Calculated properties

- Cs2CaTeS in Ima2: r²SCAN+D3(BJ)-ATM (remark: doubtful: the cell and its end members may not have kept one structure) energy of mixing from Cs2CaTe2 and Cs2CaS2 in the Ibam structure 10.24 meV/atom